C34H26 in #2, at 1 GPa; r2SCAN+D3(BJ); calculated lowest direct bandgap 1.991 eV
AgScZn6 in #65, Cmmm order; PET-OMat-S (machine-learned potential); S-wave velocity of the polycrystalline material 1.767 km/s; θ_D from elastic constants 233.1 K
ordered MgTiIrIn0.5Al0.5 in #115, +0.5% biaxial strain in the (001) plane; MVS (remark: doubtful); effective mass of electrons 0.96 m₀
TiTcNiAl in F-43m; mTASK; near-Fermi-level density of states (DOS, window half-width ≈ 0.2 eV) 0.081 states/eV per atom
Nb3TiC2Sn2 in P3m1; HSE; near-Fermi-level density of states (DOS, window half-width ≈ 0.2 eV) 0.338 states/eV per atom
LaCrO3 (lanthanum chromite) in #167, +1.5% biaxial strain in the (10-10) plane; GGA-PBEsol; calculated lowest direct bandgap 1.327 eV; vs experimental value: unstrained LaCrO3 (Pnma): band gap = 3.21 eV (powder)
ordered Sc2Cd0.5Zn0.5Cu in #166; PET-MAD-S 1.6 (machine-learned potential) (remark: without LO-TO splitting); top zone-centre optical mode 231 cm^-1
LuNi5 in P6/mmm, +1% uniaxial strain along [0001]; HSE (remark: doubtful); strain energy 0.944 meV per atom; uniaxial stress σ (positive in tension) 2.206 GPa
C12H8O4S4 in #20, +2.4% biaxial strain in the (001) plane; r2SCAN+D3(BJ); effective mass of electrons 1.99 m₀
CO2 in P42/mnm, at 4 GPa; DFT-LDA; Voigt–Reuss–Hill shear modulus 14.63 GPa; Hill-averaged Young's modulus 39.07 GPa; single-crystal elastic constant C11 44.77 GPa; single-crystal elastic constant C12 36.19 GPa; single-crystal elastic constant C13 34.42 GPa; vs experimental value: CO2 (solid, Pa-3) at ambient pressure: Young's modulus = 13.12 GPa (80 K)
AlCo2Cu in #123, on the lattice of Ru2CuAl; GGA-PBEsol; isotropic aggregate V_P 4.542 km/s; S-wave velocity of the polycrystalline material 2.481 km/s; θ_D from elastic constants 352.5 K
GaNiO6Sn2 in #146; AM05; magnetic moment 0.14 Bohr magnetons per atom
Ba3SSe2 in #71; GGA-PBEsol (remark: doubtful); effective mass of electrons 0.41 m₀
Ag3CoSn4 in #164; MACE-MPA-0 (machine-learned potential) (remark: without LO-TO splitting); top zone-centre optical mode 177 cm^-1
CS2 (carbon disulfide) in #60; HSE06+D3; unit cell dimension a 6.088 Å; b 8.014 Å; lattice constant c 7.460 Å; crystallographic density D_x 1.389 g/cc; mean nearest-neighbour distance 1.542 Å; distance from carbon to the closest atom in its first coordination shell 1.542 Å; vs experimental value: CS2 (phase not stated): density = 1.5539 g/cm³ (157.5 K)
Ag5Al2 in #139, at 7.5 GPa; HSE; cell volume per atom 15.7 A^3/atom